With HSE06 hybrid DFT, we obtain for ordered In0.625Ga0.375P0.5As0.5 in Cm (biaxial ε∥ = +1.5%, (010) plane) a longest Ga bond length in the first coordination shell of 2.531 angstrom and an out-of-plane strain ε⊥ for the (010) orientation of -0.719 %.

Calculations on AgGaTe2 in Amm2 (-1.6% [010] uniaxial strain) with r2SCAN meta-GGA yield a longest Ga bond length in the first coordination shell of 2.885 angstrom and an average Poisson strain of 0.583 %.

Calculations on ordered Ga0.625Al0.375P in Amm2 (-3% [001] uniaxial strain) with HSE06 hybrid DFT yield a longest Ga bond length in the first coordination shell of 2.361 angstrom and an average Poisson strain of 0.955 %.

With r2SCAN meta-GGA, we obtain for Sr2GaP2O8F2 in P2_1/c (biaxial ε∥ = +0.75%, (001) plane) a longest Ga bond length in the first coordination shell of 1.976 angstrom and an out-of-plane strain ε⊥ for the (001) orientation of -0.623 %.